Calculated properties

We ran HSE06 on the (100) tetragonal Ag2SrGeSi surface [I4mm] (4.4 Å slab) and found that its density of states within about 0.2 eV of the Fermi level is 0.483 states/eV per atom.

We ran HSE06 on orthorhombic Au3RhNi2Ag6 [Cmmm] and found that its density of states within about 0.4 eV of the Fermi level is 0.400 states/eV per atom and its energy of mixing from Ag2NiAu and Ag2RhAu in the P4/mmm structure is 16.37 meV/atom.

When Bi on the Pb site in tetragonal Pb2Pt [I4/mcm] (substituted fraction x = 1/16) is calculated with r2SCAN, the substitution energy is 0.09 eV.

We ran PBEsol on monoclinic PuNaKCl6 [Cm] and found that its volume is 28.8 Å³ per atom.